Compound & Symmetry & Theory & Remark & Electron effective mass [m₀] \\
\hline
SrCaSn4Se6 (strontium calcium tin selenide) & C2/m & r2SCAN+rVV10 & doubtful & 0.18 \\
Al4GaN3O3 & Pmm2 & LDA & - & 0.35 \\